transition-state theory on r2SCAN+rVV10 (no better than guessing on published processes) gives the initial uptake of bis(ethylcyclopentadienyl)ruthenium after the inhibitor (dimethylamino)dimethyl(3,3,3-trifluoropropyl)silane (100 Pa; a full layer wherever it stays) on clean Cu(111) vs. SiOCH modelled as methylated a-SiO2 with 2.8 Si-CH3/nm² and 1.4 OH/nm² (precursor at 10 Pa) (remark: this method missed its lab check on sticking probabilities; first steps on ideal surfaces, not a film's selectivity; one patch of a glass that a learned potential made; the limits are for a further step that takes 1 s or no time; the slab may have a lower form; this approach missed its lab check on selectivity; uptake on Cu(111) may be too high; uptake on SiOCH may be too high) a lower limit of log10 of the uptake rate on Cu(111) over that on SiOCH (150 °C) of 26.8 and a upper limit of log10 of the uptake rate on Cu(111) over that on SiOCH (150 °C) of 29.2.